Calculated properties

GGA-PBEsol predicts that NiPtGeSi (P2$_1$/m, #11) has a cell volume per atom of 14.1 Å3/atom. LDA predicts that the (11$\bar{2}$0) face of Pb$_3$S$_2$Se (P$\bar{3}$m1, #164) (8.4 Å film) has an avg. NN distance r$_{NN}$ of 2.720 Å, a slab thickness d between the centres of the outermost atoms of 6.294 Å and a closest atom–atom distance of 2.694 Å. GGA-PBEsol gives a neutral Si vacancy in GeSiS$_2$Se$_2$ (C2, #5) (30-atom cell, from the pure elements) (remark: doubtful: it includes the strain energy of another functional's geometry) a formation enthalpy of 3.51 eV. r²SCAN predicts that the (001) surface of MnP-type NiSi (Pnma) (8.4 Å film) has a workfunction of 4.57 eV. Experimentally, NiSi (Pnma) has a work function of 4.82 eV. GGA-PBE predicts that a neutral Pd vacancy (next to 1 Mn, 8 Pd and 4 Zn) in ZnPd$_4$Mn (P2$_1$/m, #11) (24-atom cell) (remark: not the ground state) has an average outward relaxation of the first-neighbor shell around the defect of -0.043 Å and a largest atomic shift in the host crystal of 0.185 Å. HSE06@PBE gives a (10$\bar{1}$0)-oriented film of aluminum nitride (about 8 Å thick, with In for the outermost Al) an E$_{vac}$ − E$_{VBM}$ of 5.60 eV. GGA-PBEsol predicts that a neutral Al-on-Y antisite in D019 YAl3 (P63/mmc) (24-atom cell) has a near-Fermi-level density of states (DOS, window half-width ≈ 0.4 eV) of 0.352 states/eV per atom. GGA-PBEsol gives Zr$_3$HfO$_8$ (I$\bar{4}$2m, #121) a cell parameter a of 5.060 Å, a cell length c of 10.33 Å, a ρ$_{calc}$ of 7.284 g cm⁻³, an avg. NN distance r$_{NN}$ of 2.068 Å and a mean nearest-neighbour (NN) distance of zirconium for a coordination number of 4 of 2.077 Å. GGA-PBE gives SnSiO$_4$ (P2, #3) a cell volume per atom of 16.5 Å3/atom. MACE-MPA-0+D3(BJ) (machine-learned potential) predicts that a 2D form of indium monosulfide (P6$_3$/mmc, #194) (1 layer) has a cleavage energy of 0.33 J m-2. LDA gives the (10$\bar{1}$0) face of Al$_3$In$_3$P$_3$Sb$_2$As (P31m, #157) (6.3 Å film) an E$_{vac}$ − E$_{VBM}$ of 5.29 eV. GGA-PBE gives the (11-20) surface of Mo3CrN4 (P-6m2) (4.2 Å film) (remark: doubtful) an avg. NN distance r$_{NN}$ of 2.020 Å, a slab thickness d between the centres of the outermost atoms of 2.759 Å and a closest atom–atom distance of 1.900 Å. HSE predicts that a (100)-oriented film of tin dioxide (about 11 Å thick, with Se for the outermost O) (remark: doubtful) has a workfunction of 4.98 eV. vdW-DF-C09 gives the (100) surface of Co6Pd (C2/m) (4.2 Å film) a net spin moment of 1.59 μB/atom. HSEsol predicts that a neutral Mo-on-Te antisite in 2H-MoTe2 (P63/mmc) (under +1% of biaxial strain in the (0001) plane, 24-atom cell) has a calculated max. energy gap near E$_F$ of 0.211 eV and a calculated HOMO-LUMO gap of 0.000 eV. In experiments on undoped MoTe2 (2H, P63/mmc), the band gap is 1.0 eV (bulk, indirect). LAK predicts that Al$_4$CoRhRu$_2$ (P4/mmm, #123) has a near-Fermi-level density of states (DOS, window half-width ≈ 0.4 eV) of 0.358 states/eV per atom.